Calculated properties

DD-PBE0 on HSE06 geometries predicts that Ag$_\text{Si}$ in β-Si$_3$N$_4$ (P6$_3$/m, No. 176) (charge 0, spin 3/2, about Cs symmetry, nucleus: Si with 4 N at 1.72 to 1.73 Å, 1.73 Å from the atom with the most spin, the lower in axial coupling's size of 2 such) (remark: the isotropic part lacks core polarization) has an A$_{iso}$(²⁹Si) of 7.46 MHz and a ²⁹Si dipolar hyperfine coupling T (A∥ = a$_{iso}$ + 2T) of -0.43 MHz.
PBE0-D3(BJ)//ωB97X-D3(BJ) gives the gas-phase ion-pair formation e⁻ + Hf(iPr)(NMe2)3 → Hf(NMe2)3⁺ + iPr⁻ + e⁻ (remark: not checked against measurements) an E$_{th}$ (thermochemical, 0 K) of 8.54 eV.
LAK ΔSCF on r2SCAN geometries predicts that an In atom (neighbours O at 2.11, 2.12, 2.17, 2.19, 2.21 and 2.25 Å; nearest metal In at 3.05 Å; 3.69 Å from the defect) at an O vacancy (charge +2; the missing O was bonded to 2 In and 2 Ga; nearest metals In at 1.8 Å, Ga at 2.1 Å, In at 2.2 Å, Ga at 2.6 Å and Ga at 3.4 Å) in amorphous In-Ga oxide (In:Ga = 2:1) (remark: not checked against measurements; a learned potential made the glass; includes a lasting rearrangement of the glass; without the cell's charged background, about 0.2 eV higher per unit of positive charge) has an In 3d binding energy relative to the average for indium in the defect-free film of -0.65 eV.
hybrid DFT (HSE06) gives H_i near the SiO$_2$/Si-strained Si$_{0.75}$Ge$_{0.25}$(110) interface (9.4 Å from interface 2 on the Si$_{0.75}$Ge$_{0.25}$ side, q = +1: bonded to 1 Ge and 1 Si, q = -1: bonded to 1 Si) (remark: one site in one model; a metastable level; includes a wider rearrangement of the stack; this method missed its lab check) a defect level above the Si$_{0.75}$Ge$_{0.25}$ VBM for a change of charge from +1 to 0 with atoms frozen in the initial-state geometry of 0.80 eV, a relaxation energy after the vertical transition from charge +1 to 0 of 0.09 eV, a defect level above the Si$_{0.75}$Ge$_{0.25}$ VBM for a change of charge from 0 to +1 with atoms frozen in the initial-state geometry of 0.63 eV, a relaxation energy after the vertical transition from charge 0 to +1 of 0.08 eV and a mass-weighted atomic displacement on charge capture or emission, ΔQ (+1/0) of 1.6 amu^½ Å.
HSE06 (partly with r2SCAN force constants) + T-matrix and Boltzmann transport predicts that Mo$_\text{In}$ in cubic In$_2$O$_3$ (C2 In site, +2 charge, spin-polarized with 1 unpaired electron(s), phonon–carrier scattering neglected, defect density 1e20 cm⁻³) (remark: the same calculation in r2SCAN missed its lab check on dopants that give free carriers; the defect's scattering is probably a little low; leaves out scattering by the defect's spin or reorientation) has a mean phonon relaxation rate due to defect scattering at 0.5 THz of 0.030 ns⁻¹, a mean phonon relaxation rate due to defect scattering at 1 THz of 0.44 ns⁻¹, a mean phonon relaxation rate due to defect scattering at 1.5 THz of 2.2 ns⁻¹, a mean phonon relaxation rate due to defect scattering at 2 THz of 7.8 ns⁻¹, a mean phonon relaxation rate due to defect scattering at 3 THz of 73 ns⁻¹ and a mean phonon relaxation rate due to defect scattering at 4 THz of 79 ns⁻¹.
PBEsol on r2SCAN geometries gives Y$_\text{Ti}$ in TiSi$_2$ (Cmcm, No. 63) (remark: not checked against measurements) a solution energy of Y relative to bulk Y and bulk Ti of 1.21 eV.
harmonic transition-state theory on RPBE//rev-vdW-DF2 gives the reaction Mo(C6H6)(CO)3* → Mo(C6H6)(CO)2* + CO* on Mo(110) precovered with 9.1 CO per nm² (1.75 nm² cell) (remark: the barrier may be too high, as the path starts above the reactants' lowest state; may be too fast, as any rise to the separated fragments isn't counted) a log10 of the forward rate constant in s⁻¹ at 200 °C of -7.1, a log10 of the forward rate constant in s⁻¹ at 300 °C of -3.4 and a log10 of the forward rate constant in s⁻¹ at 400 °C of -0.8.
HSE06 ΔSCF on r2SCAN geometries gives the Ca$_\text{Y}$–Ge$_\text{Y}$ center in cubic Y$_2$O$_3$ (Ia$\bar{3}$, No. 206) (charge 0, on the Y site with 6 O at 2.25 to 2.33 Å, atom: Ge with 4 O at 1.80 to 1.82 Å, part of the defect) (remark: such values missed their lab check) a Ge 2p XPS chemical shift vs. Ge on the Y site (q = +1) of -0.30 eV.
BEEF-vdW on rescaled rev-vdW-DF2 geometries gives outdiffusion of atomic fluorine at the silicon/titanium-terminated TiSi(210) surface (axes b < c < a, 1.0 F atoms/nm², from its most stable site 2.15 to 4.3 Å deep to that up to 2.15 Å deep) (remark: not checked against measurements; the saddle leads to a state with a displaced host atom; not the effective barrier, as the route passes a lower minimum that would trap the atom) a saddle-point energy relative to the initial site, ZPE not included of 0.62 eV.
r2SCAN molecular dynamics predicts that one impact of a neutral 5 eV Cl atom on amorphous SiO2 with 1.4 free OH per nm² (incident along the normal, on a line that passes 0.34 Å from O 0.6 Å below the top and 1.46 Å from Si 1.2 Å below the top, slab at 0 K, depths below the host's highest atom, negative above it) (remark: the total energy wasn't well conserved; one trajectory, not a mean; a learned potential made the glass) has a kinetic energy of the projectile at t = 1.3 fs of 5.07 eV, a kinetic energy of the projectile at t = 13.3 fs of 5.17 eV, a kinetic energy of the projectile at t = 25.3 fs of 4.76 eV, a kinetic energy of the projectile at t = 35.8 fs of 2.28 eV, a kinetic energy of the projectile at t = 41.8 fs of 1.15 eV and a kinetic energy of the projectile at t = 71.8 fs of 0.62 eV.
rev-vdW-DF2 gives atomic I adsorbed on Si-terminated MnP-type RhSi(011) (axes b < a < c) precovered with 10.1 F per nm² (simulation cell of 1.58 nm² in the surface plane) (remark: the surface itself rearranges; an adsorbed state may be short-lived; the layer has a lower arrangement that the search missed; may include a further rebuilding of the surface) a net adsorbate charge (Bader partitioning of the electron density) of 0.05 e, a work-function difference between the surface with and without the adsorbate of -0.20 eV and a maximum harmonic vibrational wavenumber of the adsorbate of 133 1/cm.
r2SCAN+rVV10//rev-vdW-DF2 predicts that the reaction Rh(Cp)* → Rh(cyclo[CCHCHCHCH])* + H* on Al/Rh-terminated RhAl(110) precovered with 3.0 Cl per nm² (simulation cell of 1.01 nm² in the surface plane) (remark: the same calculation in rev-vdW-DF2 missed its lab check on clean surfaces' barriers; it binds differently on the clean surface) has a ΔΔE_TS (covered − clean, each vs. gas phase) of 0.11 eV.
optB86b-vdW on r2SCAN geometries gives vacancy-assisted Ca migration in W$_2$C (P$\bar{3}$1m, No. 162) (substitutional on the W site, paired with a W vacancy, chemical potentials limited by the elemental phases or spontaneous vacancy formation, competing compounds neglected) (remark: the same calculation in r2SCAN missed its lab check; diffusion in real samples may be far faster) a diffusion activation energy at the equilibrium vacancy concentration under W-rich conditions of 4.67 eV and a diffusion activation energy at the equilibrium vacancy concentration under C-rich conditions of 4.59 eV.
ωB97X-D3(BJ) predicts that the proton-transfer transition state of the gas-phase ligand exchange HfF$_4$ + CH$_3$CH(CH$_3$)OH → Hf(CH$_3$CH(CH$_3$)O)F$_3$ + HF (on the singlet potential energy surface) has a magnitude of the imaginary vibrational frequency of 84 1/cm and a Hirshfeld partial charge summed over the first reactant's atoms of -0.08 e.
hybrid DFT (HSE06) gives the Zn$_\text{Al}$–V$_\text{Al}$ center in sapphire (Al$_2$O$_3$) (charge -1, spin 3/2, about C1 symmetry, nucleus: Al with 6 O at 1.82 to 2.00 Å, 3.71 Å from the atom with the most spin, mean of 2 alike) (remark: the ground state is unsure; the isotropic part lacks core polarization) an isotropic ²⁷Al HFCC of -8.17 MHz and a ²⁷Al anisotropic hyperfine constant b (A∥ = a + 2b) of 0.48 MHz.
LAK on r2SCAN geometries gives an O atom (bonded to 4 Zn at 1.93 to 2.01 Å) in amorphous Ga-Zn-O with Ga:Zn = 1:5 (defect-free quenched configuration #3) (remark: such values missed their lab check; a learned potential made the glass) a ¹⁷O quadrupole coupling C_Q (eQV_zz/h) of 2.56 MHz.
DFT (r2SCAN) predicts that amorphous indium zinc oxide (1:5 In:Zn) with one O replaced by Cl (O site with Zn nearest neighbors at 1.96, 1.99, 2.01 and 2.09 Å before doping, E$_C$ − E$_F$ = 0, energies referred to ½Cl$_2$ and ½O$_2$) (remark: a learned potential made the glass; not checked against measurements; one site in one model) has a charged-state formation energy (q = +1) of 0.72 eV.
r2SCAN with HSE06 band edges predicts that Zr on In's site in InAlP2 (P-4m2) (in the growth that favours it most, with chemical potentials relative to the elements of -2.99 eV for Zr and -0.62 eV for In) (remark: the defect may not keep this charge in a larger cell; not checked against measurements) has an E$_{form}$ at the VBM (q = -2) of 7.54 eV.
optB88-vdW//rev-vdW-DF2 predicts that the splitting of surface-bound NbF$_5$ into adsorbed NbF$_4$ and one fluorine adatom on the silicon-terminated (10$\bar{1}$2) face of NbSi$_2$ precovered with 7.8 chlorine atoms per square nanometer (simulation cell of 1.53 nm² in the surface plane) (remark: the same calculation in rev-vdW-DF2 missed its lab check on clean surfaces' barriers; the layer has a lower arrangement that the search missed; the surface itself rearranges; counts from the reactant's rearranged layer; it binds differently on the clean surface) has a ΔΔE_TS (covered − clean, each vs. gas phase) of 0.70 eV.
PBEsol on HSE06 geometries gives the Mg$_\text{Zr}$–Si$_\text{Zr}$ center in monoclinic ZrO$_2$ (P2$_1$/c, No. 14) (charge -1, spin 1/2, about C1 symmetry, nucleus: O with 3 Zr at 2.09 to 2.17 Å, 2.71 Å from the atom with the most spin) (remark: this charge is never the stable one) an isotropic ¹⁷O hyperfine constant A$_{iso}$ of -6.19 MHz, an anisotropic part b of the ¹⁷O hyperfine interaction (A∥ = a$_{iso}$ + 2b) of -9.99 MHz, a ¹⁷O quadrupolar coupling constant C$_Q$ of 1.08 MHz and a Voronoi spin population of the atom of 0.064 electrons.
PBEsol on r2SCAN geometries gives Y on Os's site in Os (P63/mmc) (remark: not checked against measurements) an E$_{sol}$(Y) vs. bulk Y of 2.11 eV.
DFT (r2SCAN) predicts that manganese at the Σ19 (331)[1$\bar{1}$0] symmetric tilt grain boundary in fcc copper (solute in place of Cu, solute density per area 3.59 nm⁻²) has a nearest-neighbour Mn–Mn spacing (minimum) of 2.53 Å, a d$_{min}$(Mn-Cu) of 2.63 Å, a Bader charge of the Mn solute of 0.58 e, a solute-induced expansion normal to the boundary (relative to the clean boundary) of 0.06 Å and a μ(Mn solute) of 3.87 μ_B.
hybrid DFT (HSE06) gives a Si vacancy with added 2 H near the interface of Si2N2O on Si(001) (3.5 Å into the Si from interface 1) (remark: one site in one model) a total spin moment in charge state +2 of 0.00 μ_B.
PBEsol on r2SCAN geometries predicts that Sb migration by the vacancy mechanism in ZrC (Fm-3m) (on Zr's site, paired with a vacancy of Zr) (remark: not checked against measurements) has a binding energy of the solute–vacancy pair (positive values mean binding) of 3.21 eV.